When Ga2InPAs2 (I-4m2) is calculated with PET-OMAD-S (machine-learned potential), the volume is 24 Å³ per atom. When the (0001) face of β-Si3N4 (P63/m) (film thickness 5.8 Å) is calculated with PBE, the electron affinity is 3.8 eV. Experimentally, Si3N4 (amorphous) has an electron affinity of 2 eV. When NbTaBr5Cl3 (P1) is calculated with optB86b-vdW, the calculated band gap is 0.8 eV. We ran rev-vdW-DF2 on PbNiI4 (C2/m) (remark: doubtful) and found that its mean electron effective mass is 0.77 electron masses. We ran HSE06 on a freestanding sheet of SnTi3S8 and found that its electron affinity is 6.1 eV. We ran PBEsol on Ca6SiGeN2 (Fm-3m) and found that its bulk modulus is 61 GPa. We ran PBE on the (010) surface of AuCu3Sn4 (C2/m) (8.5 Å film) and found that its mean distance to the nearest neighbour is 2.632 Å, its distance between the film's outermost nuclei is 6.423 Å and its shortest distance between two atoms is 2.550 Å. When a neutral missing arsenic atom (next to 2 Ga and 2 In) in Ga3InAs4 (Amm2) (supercell of 32 atoms) is calculated with PBE (remark: doubtful: the moment doesn't fit the electron count, so bands are partly filled on this k-mesh), the net spin moment of the cell is 0.628 μB and the largest spin moment on one atom is 0.050 μB. When a neutral missing molybdenum atom (site 2 of 2) in Mo3NbN4 (P-6m2) (32-atom cell, μi = μi(pure element)) is calculated with r2SCAN (remark: doubtful: it includes the strain energy of another functional's geometry), the formation energy is 0.5 eV. We ran PET-MAD-S 1.6 (machine-learned potential) on a neutral Si-on-Ge antisite (site 1 of 2) in GeSi3 (R3m) (32-atom cell, Si-rich) and found that its formation energy is 0.0 eV. When Nb3Ga2AlN8 (Pm) is calculated with LDA, the mean distance from Ga to its 4 nearest neighbours is 1.923 Å and the mean distance from Al to its 4 nearest neighbours is 1.886 Å. When a neutral Ta interstitial in Li3TaO4 (Pmn21) (32-atom cell) is calculated with PBE, the net spin moment of the cell is 1 μB and the largest spin moment on one atom is 0.630 μB. When the (001) face of clausthalite (PbSe) (film thickness 15.3 Å) is calculated with HSE06@PBE, the ionization potential is 4.6 eV. When the (001) surface of ReTe2 (Pa-3) (9.8 Å film) is calculated with PBEsol, the work function is 4.6 eV. We ran PBE on NbTiSi2 (Immm) and found that its volume is 15 Å³ per atom. When ZnCoTe2 (P-3m1) is calculated with PBEsol, the volume is 20 Å³ per atom. We ran PBEsol on Al3Cu2 (P-3m1) and found that its volume is 15 Å³ per atom. We ran PBEsol on a neutral missing scandium atom (site 3 of 4) in In3Sc4N7 (Cm) (supercell of 42 atoms) and found that its net spin moment of the cell is 1.01 μB and its largest spin moment on one atom is 0.181 μB. When a neutral missing barium atom in CuBa2O2Se (P4/mmm) (supercell of 24 atoms) is calculated with PBE, the mean outward shift of the defect site's first shell of neighbours is 0.145 Å and the largest shift of a host atom is 0.238 Å. When a neutral missing barium atom in Ti3SrBa2O9 (Pmm2) (supercell of 30 atoms) is calculated with PBE (remark: doubtful: the moment doesn't fit the electron count, so bands are partly filled on this k-mesh), the net spin moment of the cell is 0.569 μB and the largest spin moment on one atom is 0.091 μB. We ran PBE+D3(BJ) on HfZrS2Te2 (Pm) and found that its volume is 25 Å³ per atom. We ran PBE0@PBE on Cs2Pb2Sn2O7 (P-3) and found that its calculated band gap is 4.7 eV. We ran mBJ on the neutral niobium self-interstitial in NbTaY2O8 (C2) (supercell of 24 atoms) and found that its calculated widest gap near the Fermi level is 2.569 eV and its calculated gap between filled and empty levels is 0.949 eV. When Sb substituting for Si in α-cristobalite SiO2 (P41212) (25% Sb) is calculated with r2SCAN, the lattice constant a is 5.003 Å, the lattice constant c is 7.641 Å, the mean distance from the doped site to its 4 nearest neighbours is 1.971 Å and the change in volume per atom is 9.511 %. We ran PBE on the (010) face of W2TaCN2 (Amm2) (film thickness 17.6 Å) and found that its surface energy is 2.4 J/m². We ran LDA on the (10-10) face of Nb2CN (R-3m) (film thickness 5.4 Å) and found that its mean distance to the nearest neighbour is 2.012 Å, its distance between the film's outermost nuclei is 4.319 Å and its shortest distance between two atoms is 1.949 Å. We ran PBE on Pd4Te7S (R3) and found that its calculated band gap is 0.0 eV. We ran PBEsol on AgAu2Pt3 (Amm2) and found that its density of states within about 0.4 eV of the Fermi level is 0.538 states/eV per atom. When Ag5Cl3I2 (Immm) is calculated with PBEsol, the volume is 23 Å³ per atom. We ran PBE+D3(BJ) on niobium replacing tungsten (site 2 of 4) in W2SeTe3 (Pm) (with 12.5% niobium) and found that its density of states within about 0.4 eV of the Fermi level is 0.326 states/eV per atom. We ran PBE0@PBE on a freestanding sheet of BiSbSeTe2 (R3m) (1 monolayer) (remark: doubtful) and found that its electron affinity is 3.7 eV. When the (100) face of Zn2CdO3 (C2) (film thickness 5.1 Å) is calculated with PBE, the surface energy is 0.8 J/m².